Simulation summary

Ru at the [001] Σ17 (410) symmetric tilt GB in fcc Cu, on Cu sites, solute coverage 3.79 atoms/nm²
functional: r²SCAN + Landauer transport
remark: this method missed its lab check on pure metals' clean boundaries; what a magnetic solute adds depends strongly on the functional; the functionals differ on the solute's moment; may not be converged
specific resistance of one spin channel alone (spin up): 0.519 fΩ m²
specific resistance of one spin channel alone (spin down): 1.39 fΩ m²